Cl at the coincidence interface of Cu(111) with bcc Ta(110), most stable site, one solute atom per 0.78 nm², matched at 14:10 surface cells, rotated by 10.2°, Ta strained by 3.1% and -2.7% / DFT-r2SCAN (remark: an idealized interface, with no sites tried inside the Ta) / distance from the Cl solute to the nearest Cu atom 2.32 Å / distance from the Cl solute to the nearest Ta atom 2.41 Å / q_Bader of the Cl solute -0.81 e / Voronoi volume of the Cl solute 14.5 Å³
Cl impurity at the coincidence-matched Cu(111)/bilayer-graphene heterointerface, most stable site, one solute atom per 0.66 nm², matched at 12:13 surface cells, rotated by 16.1°, graphene strained by -1.5% and -1.5% / r2SCAN+rVV10 (remark: an idealized interface, with no sites tried inside the graphene) / distance from the Cl solute to the nearest Cu atom 2.36 Å / distance from the Cl solute to the nearest C atom 2.95 Å / q_Bader of the Cl solute -0.59 e / magnetic moment of the Cl solute (Hirshfeld) 0.00 μ_B / Voronoi volume of the Cl solute 16.8 Å³
Cl segregant at the Ta-terminated Cu(111)/WC-type TaN(0001) coincidence interface, minimum-energy site, areal solute density 1/0.66 nm⁻², commensurate 4:3 surface cells, θ = 30°, ε(TaN) = -0.6%, -0.6% / DFT-r2SCAN (remark: an idealized interface, with no sites tried inside the TaN) / distance from the Cl solute to the nearest Cu atom 2.23 Å / distance from the Cl solute to the nearest Ta atom 2.34 Å / q_Bader of the Cl solute -0.79 e / Voronoi volume of the Cl solute 14.0 Å³